{"formula": "tantalum dinitride (TaN2)", "sg": "I4/mcm", "xc": "r2SCAN", "total magnetic moment per atom [μ_B/atom]": 0.0}
{"formula": "Ti5As6", "sg": "P-31m", "xc": "r2SCAN", "total magnetic moment per atom [μ_B/atom]": 0.0}